Calculated properties

Q: What does HSE06+D3(BJ) give for C$_{10}$H$_6$Cl$_2$AuI$_4$N$_2$ (P-1, No. 2) (-3% biaxial strain in the (001) plane)?
A: The calculated band-gap energy is 0.00 eV.

Q: What does DFT (PBEsol) give for infinite-layer nickelate GdNiO$_2$?
A: The lowest optical-branch frequency at the BZ center (negative for an imaginary mode) is 91.74 cm⁻¹.

Q: What does hybrid DFT (HSE06) give for ordered SnTe$_{0.75}$Se$_{0.25}$ (Pm-3m, No. 221)?
A: The formation energy per atom is -0.28 eV/atom.

Task: estimate the HSE06+D3 result for C₇H₄BrNS (P2₁) (under 4.5 GPa).
Answer: calculated lowest direct bandgap 2.956 eV and harmonic average of the effective mass of holes over crystal directions 1.817 m₀